Computed values

## α-cristobalite SiO2(101) with 4.9 single silanols per nm², reaction Y-O-H* + Sn(NMe2)4 → Y-O-Sn(NMe2)3* + HNMe2 (next cycle's ligand exchange; following O-H* + YCp3 → O-Y(C5H5)2* + CpH and then O-Y(C5H5)2* + H2O → O-Y(C5H5)(OH)* + CpH and then O-Y(C5H5)(OH)* + H2O → O-Y(OH)2* + CpH; the grafted Y is bonded to three O and one OH of the surface), 1.63 nm² cell
rev-vdW-DF2//r2SCAN+rVV10 results
remark: r2SCAN+rVV10 missed its lab check on barriers; a barrierless path may exist; a surface group had already gained or lost an atom, unlike in the equation; the starting fragment isn't quite the equation's
E_act (adsorbed reactants → TS): 0.26 eV
relative energy of the TS (separated reactants = 0): -1.46 eV
backward activation energy from the adsorbed product complex: 1.02 eV
overall ΔE‡ including the desorption step (greatest rise from any state to any that follows it): 0.98 eV

## (10-10)-oriented GaN functionalized with a single NH2 at every surface Ga site and a single H at every surface N site, reaction N-H* + AlMe3 → N-AlMe2* + CH4 (first ligand exchange), computational cell spanning 0.99 nm^2
RPBE//r2SCAN+rVV10 results
remark: r2SCAN+rVV10 missed its lab check on barriers
E_act (adsorbed reactants → TS): 1.07 eV
relative energy of the TS (separated reactants = 0): 0.82 eV
backward activation energy from the adsorbed product complex: 1.96 eV

## Si(100)-(2×1), with one Cl on each dimer atom, etch step (*Si)2(*SiCl)SnCl → the surface without it + SnCl2(g) (SnCl2 leaving, with its neighbour's Cl; Sn in place of the reacting Si atom), 1.18 nm² cell
rev-vdW-DF2//r2SCAN+rVV10 results
remark: r2SCAN+rVV10 missed its lab check on barriers; a structure isn't fully relaxed; for the first to leave a perfect terrace; the saddle may be that of another motion
E_a: 3.29 eV
E_a,rev (from an intermediate): 0.33 eV

## hydroxylated α-Al2O3(0001) (5.1 terminal OH nm⁻², 5.1 bridging OH nm⁻²), reaction O-H* + Si2Cl6 → O-Si(SiCl3)Cl2* + HCl (first ligand exchange; SiCl3 = trichlorosilyl), computational cell spanning 1.37 nm^2
HSE06-D3(BJ)//r2SCAN+rVV10 results
remark: r2SCAN+rVV10 missed its lab check on barriers; a higher saddle may lie on the way
E_act (adsorbed reactants → TS): 0.16 eV
relative energy of the TS (separated reactants = 0): -0.52 eV
backward activation energy from the adsorbed product complex: 0.70 eV
overall ΔE‡ including the desorption step (greatest rise from any state to any that follows it): 0.26 eV

## (010)-oriented β-Ga2O3 with a hydroxylated surface, 5.8 terminal and 5.8 bridge-bonded OH per nm², reaction O-GaEt2* + OH → O-GaEt(OH)* + Et (ligand's substitution by a radical; following O-H* + GaEt3 → O-GaEt2* + C2H6; the grafted Ga is bonded to one O and one OH of the surface), 1.37 nm² simulation cell
r2SCAN+rVV10 results
remark: not checked against measurements; no saddle was found
energy barrier measured from the start of the path: 0.00 eV

## Ge(111), with one H on each top Ge atom, etch step (*Ge)GeH2Cl + HCl(g) → *GeH + GeH2Cl2(g) (HCl breaking the last Ge-Ge back bond), 1.25 nm² cell
HSE06-D3(BJ)//r2SCAN+rVV10 with a ωB97M-V cluster correction results
remark: r2SCAN+rVV10 missed its lab check on barriers
E_act (adsorbed reactants → TS): 1.91 eV
relative TS energy (separated reactants = 0): 1.67 eV
backward barrier from the surface-bound products: 1.93 eV

## otherwise bare AlSb(110), reaction PH3(g) + Cl* → PH2* + HCl(g) (exchange with a surface group; the molecule's H atom bonds to the surface group's Cl atom, and the rest of the molecule stays on the surface) at a surface Al atom, Sb-H at a neighbouring site, 1.61 nm² periodic surface cell
rev-vdW-DF2//r2SCAN+rVV10 results
remark: not checked against measurements; no saddle was found
barrier height referenced to the adsorbed state: 2.07 eV

## beta-ZrF4 (-111), ligand transfer F* + AlCl(CH3)2 → CH3* + AlFCl(CH3), which hands CH3 to a top Zr atom (originally bonded to 6 F), in-plane supercell area: 1.80 nm2
ωB97M-V//r2SCAN+rVV10 results
remark: r2SCAN+rVV10 missed its lab check on barriers; a higher saddle may lie on the way; a lower path may exist; the barrier may be largely the molecule's release from another site
E(TS) − E(adsorbed state): 0.42 eV
transition-state energy vs. reactants at infinite separation: -0.81 eV
backward barrier from the adsorbed product state: 0.43 eV

## amorphous SiOCN with 11 at.% H (Si40O40N18C10H14 model), reaction Si-C + HCl → Si-Cl + H-C of one molecule with one Si-C bond, at the bond with the lowest TS energy found
PBE0-D3(BJ) on r2SCAN+rVV10 geometries results
remark: barely checked against measurements; the glass is a bond-switching model; probably about 0.2 eV too low, to judge by coupled cluster on molecules; a higher saddle may lie on the way
activation barrier ΔE‡ referenced to the molecule's most stable precursor state at the bond: 0.51 eV

## otherwise bare β2(2×4)-reconstructed GaAs(001) surface, reaction AsH3(g) + Cl* → AsH2* + HCl(g) (exchange with a surface group; the molecule's H atom bonds to the surface group's Cl atom, and the rest of the molecule stays on the surface) at a surface Ga atom at the trench's edge, As-H at a neighbouring site, 2.55 nm² periodic surface cell
ωB97M-V//r2SCAN+rVV10 results
remark: not checked against measurements
barrier height referenced to the adsorbed state: 2.10 eV
saddle-point energy relative to the separated reactants: 1.35 eV
backward barrier from the adsorbed products: 1.28 eV

## hydroxylated anatase TiO2(001), with 4.7 terminal OH per nm², reaction O-H* + Ta(NMe2)5 → O-Ta(NMe2)4* + HNMe2 (first ligand exchange), 1.28 nm² cell
r2SCAN+rVV10 results
remark: this method missed its lab check on barriers; no saddle was found; the barrier from the intact adsorbed state is unknown
energy barrier measured from the start of the path: 0.00 eV
E_a,overall incl. desorption (largest energy increase from any state to a later one): 0.83 eV

## β-Si3N4(0001) with a mixed termination of 6.0 OH nm⁻² and 6.0 NH nm⁻², etch step (*N)Si(OH)3 + H2O(g) → *NH + Si(OH)4(g) (H2O breaking the last Si-N back bond; once the site has reacted with 2 H2O), lateral cell size: 1.50 nm²
HSE06-D3(BJ)//r2SCAN+rVV10 with a ωB97M-V cluster correction results
remark: r2SCAN+rVV10 missed its lab check on barriers; the reference surface relaxed to a lower form; the surface is metastable, as it has a lower form
E_act (adsorbed reactants → TS): 2.00 eV
relative TS energy (separated reactants = 0): 1.40 eV
backward barrier from the surface-bound products: 2.52 eV

## Si0.5Ge0.5(100) 2×1 with a single Cl bonded to each dimer atom, etch step (*Si)SiCl3 + H(g) → *Si• + SiHCl3(g) (H• breaking the last Si-Si back bond; once the site has reacted with 2 Cl2), Si site with initial bonds d(Si–Cl) = 2.05, 2.06 and 2.06 Å, d(Si–Si) = 2.46 Å, A_cell = 1.22 nm²
r2SCAN+rVV10 results
remark: this method missed its lab check on barriers; includes the strain of a crowded layer; one random arrangement of the alloy; semilocal DFT tends to lower or remove radicals' barriers; the saddle covers only part of the step
E(TS) − E(adsorbed state): 0.28 eV
transition-state energy vs. reactants at infinite separation: 0.22 eV
backward barrier from the adsorbed product state: 3.77 eV
E_a,overall (largest rise from any state to a later one, incl. desorption): 0.31 eV

## diamond(100)(2×1) with each dimer atom capped by one H, etch step (*C)2(*CH)CH + Cl(g) → (*C)2(*CH)C• + HCl(g) (Cl• taking H), in-plane supercell area: 1.01 nm2
HSE06-D3(BJ)//r2SCAN+rVV10 results
remark: this method missed its lab check on barriers; no saddle was found; semilocal DFT tends to lower or remove radicals' barriers; the gas has taken charge in one state, which semilocal DFT tends to put too low
E(TS) − E(adsorbed state): 0.74 eV

## fluorinated (10-10) facet of wurtzite-phase ZnO carrying 11.9 F per square nanometre, ligand transfer F* + CH3OH → OCH3* + HF, which hands OCH3 to a top Zn atom (originally bonded to 4 F and 1 O), in-plane supercell area: 1.34 nm2
ωB97M-V//r2SCAN+rVV10 results
remark: r2SCAN+rVV10 missed its lab check on barriers; a higher saddle may lie on the way; the surface is metastable, as it has a lower form
E(TS) − E(adsorbed state): 0.63 eV
transition-state energy vs. reactants at infinite separation: -0.33 eV
backward barrier from the adsorbed product state: 0.07 eV
E_a,overall (largest rise from any state to a later one, incl. desorption): 0.88 eV

## amorphous SiO2 with one OH group per six Si atoms (Si36O75H6 model), reaction Si-OH + CH3OH → Si-OCH3 + H2O of one molecule with one Si-OH bond, at the bond with the lowest TS energy found
PBE0-D3(BJ) on r2SCAN+rVV10 geometries results
remark: barely checked against measurements; the glass is a bond-switching model; probably about 0.2 eV too low, to judge by coupled cluster on molecules
activation barrier ΔE‡ referenced to the molecule's most stable precursor state at the bond: 0.93 eV

## fluorinated m-ZrO2(-111) with 18.0 F/nm², ligand transfer F* + AlCl(CH3)2 → Cl* + AlF(CH3)2, which hands Cl to a top Zr atom (originally bonded to 5 F and 3 O; already with 1 Cl in place of as many F), in-plane supercell area: 1.33 nm2
RPBE//r2SCAN+rVV10 results
remark: r2SCAN+rVV10 missed its lab check on barriers; a lower path may exist; the starting surface has a lower form; the surface is metastable, as it has a lower form
E(TS) − E(adsorbed state): 0.97 eV
transition-state energy vs. reactants at infinite separation: 0.93 eV
backward barrier from the adsorbed product state: 0.30 eV

## clean AlAs(110), reaction Zn(C2H5)2(g) → ZnC2H5* + C2H5* (dissociative adsorption; ZnC2H5 goes to the As atom and C2H5 to the Al atom) at two bonded surface atoms (bare Al and bare As), 1.36 nm² cell
r2SCAN+rVV10 results
remark: this method missed its lab check on barriers; no saddle was found; the barrier from the intact adsorbed state is unknown
activation energy measured from the first image of the path: 0.00 eV

## AlN(10-10) clean surface, reaction WF6 → WF5* + F* (dissociative adsorption), 0.93 nm² simulation cell
RPBE//r2SCAN+rVV10 results
remark: r2SCAN+rVV10 missed its lab check on barriers; a lower path may exist
barrier height referenced to the adsorbed state: -0.03 eV
saddle-point energy relative to the separated reactants: -2.32 eV